MgInAlTe4 (I-4), +2% uniaxial strain along [100], other dimensions held; hybrid DFT (HSE06); calculated bandgap energy 2.29 eV
monoclinic ZrTaV10 (C2/m, #12); DFT (r2SCAN); DOS within ~0.4 eV of EF 1.558 states/eV per atom
tetragonal TaAu (P4/mmm, #123), cell parameters taken from TaPt; DFT (PBEsol); lowest optical-branch frequency at the BZ center (negative for an imaginary mode) 125.2 cm-1
La2AsTe (P4/mmm); PET-OMAD-S (machine-learned potential); cell volume per atom 30.8 Å^3/atom
orthorhombic MoWTi2Si4 (Pmm2, #25); HISS; DOS within ~0.2 eV of EF 0.364 states/eV per atom
trigonal Hf2PtS5Se (P3m1, #156), +2% strain along the [1-100] axis, no transverse cell relaxation; rVV10; lowest optical-branch frequency at the BZ center (negative for an imaginary mode) 19.63 cm-1
tetragonal BeAg2SnS4 (I-42m, #121); PET-OMat-S (machine-learned potential); lowest optical-branch frequency at the BZ center (negative for an imaginary mode) 54.75 cm-1; mean phonon thermal conductivity κph at a temperature of 300 K 1.207 W m⁻¹ K⁻¹; κ_lat ⊥ c at room temperature 1.355 W m⁻¹ K⁻¹; lattice thermal conductivity in the c direction at room temperature 0.910 W m⁻¹ K⁻¹; orientation-averaged phonon thermal conductivity at room temperature for isotopically pure material 1.217 W m⁻¹ K⁻¹
orthorhombic InAlPAs (Pmm2, #25), (001) plane strained biaxially by +2%; DFT (PBEsol) (remark: without LO-TO splitting); top zone-centre optical mode 386 cm-1
cinnabar-type HgTe, sheared by +3.6% between the [11-20] and [0001] axes; r2SCAN+D4; strain energy per atom 2.192 meV per atom; shearing stress (τ) 0.618 GPa
LaTiSi (P4/nmm); optB86b-vdW; cell volume per atom 22.2 Å^3/atom
tetragonal ScAgCr2O8 (I-4m2, #119), P = 7.5 GPa; DFT (PBEsol); cell volume per atom 11.5 Å^3/atom
monoclinic W3Ge5As (C2, #5), cell parameters taken from Ta3Ge5As; DFT (PBEsol); lowest optical-branch frequency at the BZ center (negative for an imaginary mode) 78.43 cm-1